{"formula": "BaPbHf2O6", "sg": "Fm-3m", "xc": "HSE06", "ion-clamped dielectric constant": 4.87, "lowest optical phonon frequency at Γ [cm⁻¹]": -126, "highest zone-centre vibrational frequency including the LO shift [cm⁻¹]": 842}
{"formula": "ZrGeTe3Se", "sg": "Pnma", "xc": "r2SCAN+rVV10", "ΔHf [eV atom⁻¹]": -0.70}